DFT results

compound & symmetry & method & remark & highest optical phonon frequency at Γ [cm-1] \\
\hline
Rb₂Si₃Te₅ & C2/m, no. 12 & PET-MAD-S 1.6 (machine-learned potential) & without LO-TO splitting & 324 \\
F₆GeNaTl & F4̄3m, no. 216 & PET-MAD-S 1.6 (machine-learned potential) & without LO-TO splitting & 602 \\
K2CdCl4 & C2/m & DFT (LDA) & without LO-TO splitting & 249 \\
Cs₂I₆Ta & P3̄m1, no. 164 & MACE-MPA-0 (machine-learned potential) & without LO-TO splitting & 140 \\
CoV₇ & I4/mmm, no. 139 & MACE-MPA-0 (machine-learned potential) & without LO-TO splitting & 258 \\
N₄Sc₂TaZr & P2/m, no. 10 & PET-OMat-S (machine-learned potential) & without LO-TO splitting & 564 \\
As₃Cu₂RbZn₂ & P4̄m2, no. 115 & PET-OMat-S (machine-learned potential) & without LO-TO splitting & 209 \\
Bi₄Lu₅Sb & I4/m, no. 87 & MACE-MPA-0 (machine-learned potential) & without LO-TO splitting & 134 \\
AuZrP2 & P4/nmm & MACE-MPA-0 (machine-learned potential) & without LO-TO splitting & 269 \\
Co₄Ni₃Pd₃ & P3m1, no. 156 & DFT-PBEsol & without LO-TO splitting & 306 \\
Be₄CsP₃ & P4/mmm, no. 123 & DFT-PBEsol & without LO-TO splitting & 609 \\
Pb₃Ti₅ & P6₃/mcm, no. 193 & SevenNet-0 (machine-learned potential) & without LO-TO splitting & 251 \\
D024 Pd₃Zr & P6₃/mmc, no. 194 & DFT (r2SCAN) & without LO-TO splitting & 212 \\
Co₃Cr₂Mn & C2/m, no. 12 & MACE-MPA-0 (machine-learned potential) & without LO-TO splitting & 219 \\
Au4Cu3 & I4/mmm & PET-MAD-S 1.6 (machine-learned potential) & doubtful: it relaxed to a cell whose proportions differ from the given one's by over 8%; without LO-TO splitting & 211 \\
CCrN₄Ti₄ & I4mm, no. 107 & SevenNet-l3i5 (machine-learned potential) & without LO-TO splitting & 646 \\